{"formula": "CrWCN", "sg": "R3m", "xc": "WC", "density of electronic states g(E) within roughly 0.2 eV on either side of the Fermi level [states/eV per atom]": 0.265, "mean Fermi speed [10⁵ m/s]": 3.940, "spin polarisation in the vicinity of the Fermi level [%]": -73.20, "maximum site-projected spin moment [Bohr magnetons]": 1.229}
{"formula": "silver cobaltite (AgCoO2)", "sg": "R-3m", "xc": "MACE-MPA-0+D3(BJ) (machine-learned potential)", "remark": "doubtful: the cell is unstable against strain in DFT", "C11 [GPa]": 253.6, "C12 [GPa]": 99.86, "C13 [GPa]": 101.5, "C33 [GPa]": 200.5, "C44 [GPa]": -21.83}